First-principles data

Calculations on Mg substituting for Hf at the 180° domain wall on (100) in ferroelectric orthorhombic (Pca2_1) Hf0.5Zr0.5O2 (tetragonal order reversed, polar layers in registry, cation planes alternating along the c axis, q = -2 e, defect site (0, 0, 0) referred to the non-polar parent cell, 1 defect / 51 Å² of wall, O-through-cation-plane wall motion) with r2SCAN on r2SCAN+rVV10 geometries (remark: not checked against measurements) yield an Eb of the pristine domain wall (same wall area) of 0.105 eV. Calculations on Y interstitial in a-Ni50Ta50 (largest interstitial voids as initial sites, relaxed, arithmetic mean over sites) with RPBE on r2SCAN geometries (remark: the same calculation in r2SCAN missed its lab check; a learned potential made the glass; other atoms move most in some hops; single hops understate the barrier to diffusion) yield a minimum single-hop barrier of 1.79 eV. With PBEsol, we obtain for the solute element Pt at the (111)-oriented free surface of copper (Fm-3m) (substitutional Pt in the topmost Cu layer midway between close-packed steps (type B, triangular microfacet), Pt–Pt spacing 7.6 Å in the step direction, unreconstructed vicinal (332) with 11.7 Å terraces) (remark: converged only to about 0.04 eV) a WF shift vs. the pristine surface of 0.09 eV. Calculations on the Ca_Ga-Mn_Ga associate in wurtzite gallium nitride (charge -1, spin 2, about Cs symmetry, nucleus: Ga with 4 N at 1.94 to 1.95 Å, 3.12 Å from the atom with the most spin, mean of 2 alike) with PBEsol on HSE06 geometries yield a local spin population from Voronoi analysis of 0.006 electrons. Calculations on the Y_Sn defect in rutile tin dioxide (P42/mnm) (total spin moment of 1 μB in the 0 charge state and 0 μB in the -1 charge state) with HSE06 (remark: such values missed their lab check) yield an effective phonon energy ħΩ in charge state 0, along the 0/-1 configuration coordinate of 25 meV, an energy released on relaxing charge state -1 from the equilibrium geometry of charge state 0 to its own of 1.29 eV, a Huang–Rhys factor in charge state -1, starting from the geometry of charge state 0 of 37, an effective phonon energy ħΩ in charge state -1, along the 0/-1 configuration coordinate of 30 meV and a free-to-bound emission linewidth at 0 K (electron capture in charge state 0) of 0.53 eV. Calculations on wurtzite AlN:O with 6.25% anion-site substitution and 2.08% of cation sites vacant for charge compensation ((0001) film at -3% biaxial strain, Al47N45O3 cell, lowest unconstrained path found for polarization reversal in 48 formula units) with HSE06 on r2SCAN+rVV10 geometries yield a calculated band gap (at the transition state) of 4.81 eV. Calculations on the loss of one H atom from adsorbed NH3 to the Mo(110) surface, leaving NH2* and H*, at an iodine precoverage of 6.2 atoms per nm² (1.12 nm² of surface per periodic cell) with harmonic transition-state theory on RPBE//rev-vdW-DF2 yield a log10 of the forward rate coefficient in s⁻¹ at 200 °C of 2.3, a log10 of the forward rate coefficient in s⁻¹ at 300 °C of 4.1, a log10 of the forward rate coefficient in s⁻¹ at 400 °C of 5.3 and a base-10 logarithm of the per-site reverse rate constant in s⁻¹ at 300 °C and unit coverages of 0.3. With HSE06, we obtain for F on O's site next to F on O's site in MgO (Fm-3m) (charge +1, spin 1/2, about D2h symmetry, nucleus: F with 4 Mg at 2.03 to 2.19 Å, part of the defect, 2.4 Å from the atom with the most spin, mean of 2 alike) (remark: this charge is never the stable one; in a test radical the isotropic part was over 25% off the all-electron value) a principal fluorine-19 hyperfine coupling closest to zero of 1534 MHz, a ¹⁹F principal hyperfine coupling constant (intermediate in magnitude) of 1534 MHz, a largest-magnitude principal value of the ¹⁹F hyperfine tensor of 1681 MHz and a core-polarization contribution to the isotropic ¹⁹F hyperfine constant of 4.34 MHz. With PBEsol ΔSCF on HSE06 geometries, we obtain for an Al atom (bonded to 1 H at 1.56 Å and 3 O at 1.72 to 1.83 Å; bonded to the added H; 0.5 Å into the amorphous SiO2 from the interface) at interstitial H (charge -1; 1.4 Å into the amorphous SiO2 from the interface) in a stack of amorphous SiO2 with an amorphous Al2O3 overlayer (remark: atoms' shifts narrowly missed their lab check; one small model of the interface; the frozen core made Al's shifts 12% off in test molecules; includes this model's interface dipole; not converged with the cell's size) a ΔEB(Al 2p) referenced to the average line position inside the a-Al2O3 layer without the defect of -1.28 eV and an Al 2p core-level shift in the initial-state approximation, relative to the average for atoms inside the amorphous Al2O3 in the absence of the defect of -1.39 eV. With RPBE, we obtain for in-plane Ag diffusion at the Rh(111)/TiN(111) coincidence interface (Ti-terminated TiN) (near-coincidence 16:13 cell, rotated through 13.9°, TiN layer under -0.4% and -0.4% in-plane strain) (remark: the same calculation in r2SCAN missed its lab check; an idealized interface; metastable, as the host can rebuild around the defect) a total activation energy for diffusion along [-101] of 2.91 eV, a total activation energy for diffusion along [1-21] of 2.91 eV, an activation energy in the easiest direction minus the bulk value of -0.29 eV and a segregation-corrected activation energy difference, Qgb + E_seg − Q_bulk (easiest direction) of -0.61 eV. With PBE0-D3(BJ)//ωB97X-D3(BJ), we obtain for the gas-phase dissociative ionization e⁻ + SbH2(OtBu) → SbH(OtBu)⁺ + H + 2 e⁻ (remark: not checked against measurements) a thermodynamic threshold (T = 0 K) of 10.04 eV. Calculations on the H_i-H_i associate in zircon (ZrSiO4) (charge 0, C2 symmetry, local vibrational mode: the highest of 2, mainly a stretch of H-H) with r2SCAN yield a harmonic frequency ω of 4433 cm⁻¹ and a harmonic vibrational frequency of the doubly deuterated defect (both H → D) of 3136 cm⁻¹. With RPBE on r2SCAN geometries, we obtain for Sb diffusing by the vacancy mechanism in ScAl (Pm-3m) (substitutional on the Sc site, paired with a Sc vacancy, chemical potentials limited by the elemental phases or spontaneous vacancy formation, competing compounds neglected) (remark: the same calculation in r2SCAN missed its lab check; the whole cell distorts, so it may depend on the cell's size; may not be converged with the cell's size; an upper bound; diffusion in real samples may be far faster) a Sc-rich activation energy for diffusion via equilibrium vacancies of 1.55 eV and an Al-rich activation energy for diffusion via equilibrium vacancies of 0.68 eV. Calculations on SiHCl3(ads) → SiCl3(ads) + H(ads) on Si-terminated CoSi2(111), iPr-amd-precovered at 1.3 nm⁻² (1.49 nm² cell, iPr-amd: N,N'-diisopropylacetamidinate) with harmonic transition-state theory on RPBE//rev-vdW-DF2 (remark: may be too fast, as any rise to the separated fragments isn't counted) yield a log10 of the reactive uptake coefficient at 300 °C, excluding site blocking by the layer of -21.1. Calculations on a single Mg adatom at a close-packed step of Nb(110) with PBEsol yield a nearest-neighbour distance to Nb at the foot of the step of 2.84 Å, a QTAIM charge at the foot of the step of 0.99 e and an absolute value of the Hirshfeld magnetic moment at the step's foot of 0.00 Bohr magnetons. With HISS, we obtain for oxygen vacancy in amorphous mixed In–Sn oxide, metal ratio In:Sn = 5:1 (mean across sites, EF at CBM, reservoir ½O2) (remark: a learned potential made the glass; not checked against measurements; some of its traps are shallow in r2SCAN, and may ionise in a larger cell; at some sites another trap is over 1 eV lower) a formation energy in charge state 0 of 3.82 eV.